First-principles data

compound, space group, functional, volume [Å³ per atom]
Al1 In1 P2, "P-4m2, no. 115", DFT-PBE, 24